Calculated properties

Cs2KScB2O6 (space group No. 4), temperature: 300 by HSE06 → BTE-predicted c-direction phonon thermal conductivity κ_ph at room temperature in HSE06 0.53 W m⁻¹ K⁻¹
Cs2RbCa2Mo2O8(AsO4) (space group C2/c), temperature: 300 by HSE06 → BTE-predicted c-direction phonon thermal conductivity κ_ph at room temperature in HSE06 0.74 W m⁻¹ K⁻¹
CaB2O4-I, temperature: 300 by HSE06 → BTE-predicted c-direction phonon thermal conductivity κ_ph at room temperature in HSE06 2.02 W m⁻¹ K⁻¹
chalcopyrite-type CuPN2, temperature: 300 by HSE06 → BTE-predicted c-direction phonon thermal conductivity κ_ph at room temperature in HSE06 21.28 W m⁻¹ K⁻¹
SiSe2 (space group No. 122), temperature: 300 by HSE06 → BTE-predicted c-direction phonon thermal conductivity κ_ph at room temperature in HSE06 7.37 W m⁻¹ K⁻¹, increase in lattice thermal conductivity on isotopic purification at room temperature (HSE06) 4.7 %
scheelite VLuO4, temperature: 300 by HSE06 → BTE-predicted c-direction phonon thermal conductivity κ_ph at room temperature in HSE06 4.57 W m⁻¹ K⁻¹; vs measured: VLuO4 (I41/amd): thermal conductivity 8 W/(m K) (single crystal, along c, undoped, approximate literature average)
zinc-blende CdSe (space group F-43m), temperature: 300 by HSE06 → BTE-predicted c-direction phonon thermal conductivity κ_ph at room temperature in HSE06 10.19 W m⁻¹ K⁻¹; vs measured: CdSe (hexagonal, P63mc): thermal conductivity 6.9 W/(m K) (single crystal, along c, undoped)
hafnium zirconium oxide (Hf2ZrO3) (space group No. 189), temperature: 300 by HSE06 → BTE-predicted c-direction phonon thermal conductivity κ_ph at room temperature in HSE06 30.84 W m⁻¹ K⁻¹
ordered Mg0.375Zn0.625O (space group No. 156), temperature: 300 by HSE06 → BTE-predicted c-direction phonon thermal conductivity κ_ph at room temperature in HSE06 16.72 W m⁻¹ K⁻¹
zinc oxide (ZnO) (space group No. 216), temperature: 300 by HSE06 → BTE-predicted c-direction phonon thermal conductivity κ_ph at room temperature in HSE06 59.68 W m⁻¹ K⁻¹; vs measured: ZnO (P63mc): thermal conductivity 54 W/(m K) (single crystal, along c, 300 K)
Y7O6F9 (space group No. 7), temperature: 300 by HSE06 → BTE-predicted c-direction phonon thermal conductivity κ_ph at room temperature in HSE06 2.48 W m⁻¹ K⁻¹
rhodium tantalum oxide (RhTaO4) (space group No. 109), temperature: 300 by HSE06 → BTE-predicted c-direction phonon thermal conductivity κ_ph at room temperature in HSE06 18.21 W m⁻¹ K⁻¹